Simulation summary

formula & space group & system & functional & remark & result \\
\hline
Cd2STe & Cm & +1% biaxial strain in the (010) plane & Stillinger-Weber (force field) & - & energy relative to the unstrained structure 1.729 meV atom⁻¹; average in-plane stress (tensile positive) 0.944 GPa \\
alpha-Si$_{3}$N$_{4}$ & - & -0.5% equibiaxial strain in (0001) & PBE & - & energy relative to the unstrained structure 0.847 meV atom⁻¹; average in-plane stress (tensile positive) -2.380 GPa \\
CuNi$_{2}$Co & P2/m, #10 & -3.6% (010) biaxial strain, out-of-plane dimension fixed & MACE-MPA-0 (machine-learned potential) & - & energy relative to the unstrained structure 45.34 meV atom⁻¹; average in-plane stress (tensile positive) -20.10 GPa \\
half-Heusler ScAuSn & F-43m & +1.5% uniaxial strain along [001] & CHGNet 0.3.0+D3(BJ) (machine-learned potential) & - & energy relative to the unstrained structure 0.112 meV atom⁻¹; uniaxial stress (+ tensile, − compressive) 0.149 GPa \\
Ga$_{2}$AlInO$_{6}$ & R3 & -1% biaxial strain in the (0001) plane & PET-OMat-S (machine-learned potential) & - & energy relative to the unstrained structure 2.806 meV atom⁻¹; average in-plane stress (tensile positive) -4.361 GPa \\
γ-Mg$_{2}$SiO$_{4}$ & - & -3% (001) biaxial strain, out-of-plane dimension fixed & PBEsol & - & energy relative to the unstrained structure 25.99 meV atom⁻¹; average in-plane stress (tensile positive) -15.33 GPa \\
MoS$_{2}$ & - & free-standing 2D crystal, uniaxial strain of +3% parallel to the shortest primitive vector, no Poisson relaxation & PET-OMAD-S (machine-learned potential) & - & energy relative to the unstrained structure 9.696 meV atom⁻¹; σ$_{2D}$ (uniaxial, tensile positive) 3.565 N/m \\
Mn2ZrTiO6 & R3 & +3.6% biaxial strain in the (0001) plane, other dimensions held & PBEsol & not the ground state; doubtful & energy relative to the unstrained structure 32.60 meV atom⁻¹ \\
Ga$_{3}$AlN$_{2}$P$_{2}$ & P3m1, #156 & +2.4% (0001) biaxial strain, out-of-plane dimension fixed & PET-OMat-S (machine-learned potential) & - & energy relative to the unstrained structure 12.08 meV atom⁻¹; average in-plane stress (tensile positive) 4.843 GPa \\
V$_{2}$Cu$_{3}$Sb$_{4}$ & P6$_{3}$/mmc, #194 & uniaxially strained by -0.75% along [1$\bar{1}$00] & SevenNet-0 (machine-learned potential) & - & energy relative to the unstrained structure 0.308 meV atom⁻¹; uniaxial stress (+ tensile, − compressive) -0.708 GPa \\
BiSb$_{3}$Te$_{6}$ & Pm, #6 & uniaxially strained by -1% along [010] & PBE+D3(BJ) & - & energy relative to the unstrained structure 0.517 meV atom⁻¹; uniaxial stress (+ tensile, − compressive) -0.509 GPa \\
WN$_{2}$ & P$\bar{6}$m2, #187 & uniaxially strained by -1% along [1$\bar{1}$00] & optB88-vdW & - & energy relative to the unstrained structure 1.556 meV atom⁻¹; uniaxial stress (+ tensile, − compressive) -5.175 GPa \\
In2Al3P2As3 & Cm & +2.4% uniaxial strain along [001], other dimensions held & PET-OMAD-S (machine-learned potential) & - & energy relative to the unstrained structure 5.072 meV atom⁻¹; uniaxial stress (+ tensile, − compressive) 2.837 GPa \\
HfSiO4 & F-43m & -1% biaxial strain in the (111) plane & PBE & - & energy relative to the unstrained structure 1.946 meV atom⁻¹; average in-plane stress (tensile positive) -1.266 GPa \\
A15 V3Si & Pm-3n & +2% biaxial strain in the (001) plane & PET-OMat-S (machine-learned potential) & - & energy relative to the unstrained structure 6.940 meV atom⁻¹; average in-plane stress (tensile positive) 4.314 GPa \\
antiperovskite SnCa$_{3}$O & - & uniaxially strained by +0.75% along [001] & LDA & - & energy relative to the unstrained structure 0.422 meV atom⁻¹; uniaxial stress (+ tensile, − compressive) 0.847 GPa \\
Hg$_{5}$S$_{3}$SeTe & R3m, #160 & -1.5% equibiaxial strain in (0001) & PBE+D3 & - & energy relative to the unstrained structure 3.003 meV atom⁻¹; average in-plane stress (tensile positive) -1.115 GPa \\
FeB-type HfSi & Pnma, #62 & +1.5% (001) biaxial strain, out-of-plane dimension fixed & PBEsol & doubtful & energy relative to the unstrained structure 8.290 meV atom⁻¹ \\
wurtzite GaP & P63mc & -0.8% uniaxial strain along [0001] & GFN1-xTB (tight binding) & - & energy relative to the unstrained structure 0.611 meV atom⁻¹; uniaxial stress (+ tensile, − compressive) -1.088 GPa \\
Al$_{2}$NaKTe$_{4}$ & I422, #97 & uniaxially strained by -3% along [001] & r2SCAN & - & energy relative to the unstrained structure 6.042 meV atom⁻¹; uniaxial stress (+ tensile, − compressive) -2.065 GPa \\
ordered Ge$_{0.25}$Si$_{0.75}$C & P3m1, #156 & -1% equibiaxial strain in (0001) & LDA & - & energy relative to the unstrained structure 4.056 meV atom⁻¹; average in-plane stress (tensile positive) -6.165 GPa \\
Ti$_{3}$CN$_{2}$ & Immm, #71 & +1.2% equibiaxial strain in (010) & GFN1-xTB (tight binding) & - & energy relative to the unstrained structure 3.647 meV atom⁻¹; average in-plane stress (tensile positive) 4.720 GPa \\
Hf$_{2}$CN & C2/m, #12 & uniaxially strained by -2% along [100] & PET-OMat-S (machine-learned potential) & - & energy relative to the unstrained structure 5.817 meV atom⁻¹; uniaxial stress (+ tensile, − compressive) -7.728 GPa \\
cubic SnBaO$_{3}$ & - & -1.5% equibiaxial strain in (111) & rigid-ion Morse (force field) & - & energy relative to the unstrained structure 6.473 meV atom⁻¹; average in-plane stress (tensile positive) -5.039 GPa \\
KLiNb2O6 & R3 & -2% biaxial strain in the (0001) plane & PBE & - & energy relative to the unstrained structure 9.584 meV atom⁻¹; average in-plane stress (tensile positive) -4.824 GPa \\
sapphire (Al$_{2}$O$_{3}$) & - & -1.2% equibiaxial strain in (0001) & PBE & - & energy relative to the unstrained structure 4.681 meV atom⁻¹; average in-plane stress (tensile positive) -6.870 GPa \\
VGe3 & Pm-3n & +0.8% uniaxial strain along [111] & MACE-MPA-0 (machine-learned potential) & - & energy relative to the unstrained structure 0.258 meV atom⁻¹; uniaxial stress (+ tensile, − compressive) 0.708 GPa \\
YLaO$_{3}$ & P$\bar{3}$m1, #164 & strained +2.25% in shear between [11$\bar{2}$0] and [1$\bar{1}$00] & PBE & - & energy relative to the unstrained structure 0.862 meV atom⁻¹; τ$_{shear}$ 0.808 GPa \\
ordered Ge$_{0.75}$Si$_{0.25}$O$_{2}$ & P2, #3 & +1% (001) biaxial strain, out-of-plane dimension fixed & PBE & - & energy relative to the unstrained structure 2.727 meV atom⁻¹; average in-plane stress (tensile positive) 5.120 GPa \\
ε-CoSi & - & strained +3% in shear between [001] and [110] & PBE & - & energy relative to the unstrained structure 3.671 meV atom⁻¹; τ$_{shear}$ 3.617 GPa \\
InGa3N4 & Pm & -2% uniaxial strain along [010] & PET-OMAD-S (machine-learned potential) & - & energy relative to the unstrained structure 3.592 meV atom⁻¹; uniaxial stress (+ tensile, − compressive) -4.673 GPa \\
NbBiSn$_{2}$O$_{6}$ & - & free-standing 2D crystal, ε$_{biax}$ = +1.6% in plane & PBEsol & - & energy relative to the unstrained structure 4.740 meV atom⁻¹; average in-plane stress σ$_{2D}$ (+ tensile, − compressive) 1.864 N/m \\